TaZr3C4 in Pm-3m, #221, with the lattice vectors of TaTi3C4
functional: DFT (r2SCAN)
mean distance to the nearest neighbour: 2.183 Å
mean distance from the Zr site to its 6 nearest neighbours: 2.183 Å

Ba2Nb2O7 in C2/m, #12
functional: DFT-PBEsol
calculated smallest direct gap: 4.376 eV

Zr3Ru3Ir3AlIn2 in Imm2, #44
functional: optB86b-vdW
density of states within about 0.4 eV of the Fermi level: 0.215 states/eV per atom

Ta2W2Mo in I4mm, #107, +1% axial strain in the [100] direction
functional: DFT-PBEsol
lowest optical phonon at the zone centre (negative if imaginary): 95.59 cm⁻¹

Na3VS3Se in R3m, #160, with the lattice vectors of Ag3VS3Se
functional: DFT-PBEsol
calculated band gap: 1.58 eV

Li4CuNBrCl in Imm2, #44
functional: hybrid DFT (HSE06)
lattice constant a: 3.678 Å
lattice constant b: 6.096 Å
lattice constant c: 11.74 Å
density: 2.786 g/cm³
mean distance to the nearest neighbour: 2.095 Å

Ag2ZnSiSe2S2 in C2, #5
functional: DFT (LDA)
volume: 21.1 Å³/atom

ZrMo2Se8 in C2/m, #12
functional: rVV10
density of states within about 0.4 eV of the Fermi level: 0.615 states/eV per atom

TiNH in F-43m, #216, +4.5% [001]/[110] shear strain
functional: PET-OMat-S (machine-learned potential)
remark: without LO-TO splitting
top optical phonon: 1172 cm-1

MnFe2Co3 in P4/mmm, #123, ε_biax = -2.4% in the (110) plane
functional: DFT (LDA)
density of states within about 0.2 eV of the Fermi level: 0.383 states/eV per atom
spin polarisation near the Fermi level: 16.95 %
largest spin moment on one atom: 3.242 μB

SrZnP in C2/m, #12, with the lattice vectors of CaZnP
functional: DFT (r2SCAN)
lowest optical phonon at the zone centre (negative if imaginary): 116.3 cm⁻¹

YHfSbO6 in P312, #149
functional: DFT (r2SCAN)
remark: doubtful
hole mass (harmonic mean over directions): 2.906 m_e

K2YBiSe3S in Pm, #6
functional: DFT (r2SCAN)
mean electron mass: 0.36 m_e

β-ZrMo2O8, -2% axial strain in the [100] direction
functional: HISS
calculated band gap: 5.06 eV

Ta2TiVN4 in P4mm, #99
functional: MACE-MPA-0 (machine-learned potential)
elastic constant C44: 81.55 GPa
Poisson's ratio (Hill average): 0.341
longitudinal speed of sound in a polycrystal: 6.408 km/s
transverse speed of sound in a polycrystal: 3.148 km/s
elastic Debye temperature: 487.6 K

B2AsSb in P-4m2, +1.5% shear strain between [100] and [001]
functional: TM
energy relative to the unstrained cell: 1.307 meV/atom
shear stress: 1.795 GPa